Calculated properties

compound; system; functional; remark; result
asymmetric 21.8° grain boundary (1 -5 3)/(1 -17 5) (Σ21) in CsCl-type RuAl; -; r²SCAN; a lower structure may exist; radius of the largest sphere containing no nuclei 2.26 Å
Σ31 (7-32)[11-2] symmetric tilt grain boundary in CsCl-type IrAl; -; r²SCAN; -; largest cavity radius, center to nearest nucleus 2.28 Å
Σ37 (610)[001] symmetric tilt grain boundary in fcc Ir; -; r²SCAN; -; largest cavity radius, center to nearest nucleus 2.36 Å
symmetric [1-100] tilt GB on the (11-24) plane in hcp Re; -; r²SCAN; -; largest cavity radius, center to nearest nucleus 1.98 Å
the Σ17 (223)[1-10] symmetric tilt grain boundary in CsCl-type NiAl; -; r²SCAN; may depend on the cell's size; largest cavity radius, center to nearest nucleus 2.04 Å
(11-23) twin plane in WC-type WC; -; r²SCAN; -; largest cavity radius, center to nearest nucleus 2.04 Å
Σ13 (431)/[-111] symmetric tilt CSL boundary in an fcc Cu bicrystal; -; r²SCAN; -; largest cavity radius, center to nearest nucleus 1.92 Å
Σ3 (112)[1-10] symmetric tilt grain boundary in bcc Mo; -; r²SCAN; -; largest cavity radius, center to nearest nucleus 1.95 Å
the Σ17 (410)[001] symmetric tilt grain boundary in rutile TiO2; -; r²SCAN; may depend on the cell's size; largest cavity radius, center to nearest nucleus 2.40 Å
the asymmetric 48.9° grain boundary (1 -4 0)/(-10 -2 7) (Σ51) in L12 Zr3Al; -; r²SCAN; may depend on the cell's size; radius of the largest sphere containing no nuclei 2.42 Å
the (32-51) twin boundary in WC-type TaN; -; r²SCAN; -; largest cavity radius, center to nearest nucleus 2.10 Å
Σ25 (430)[001] symmetric tilt grain boundary in rock-salt TiN; -; r²SCAN; -; largest cavity radius, center to nearest nucleus 2.14 Å
(031)-twin boundary in the C54 form of TiSi2; with a the shortest axis and c the longest; r²SCAN; -; largest cavity radius, center to nearest nucleus 1.95 Å
the (21-33) twin boundary in WC-type MoP; -; r²SCAN; -; largest cavity radius, center to nearest nucleus 2.21 Å
the Σ65 (11 3 0)[001] symmetric tilt grain boundary in bcc W; -; r²SCAN; -; largest cavity radius, center to nearest nucleus 2.32 Å
the Σ3 (55-1)/(117)[1-10] asymmetric tilt grain boundary in diamond-cubic Si; -; r²SCAN; may depend on the cell's size; largest cavity radius, center to nearest nucleus 2.94 Å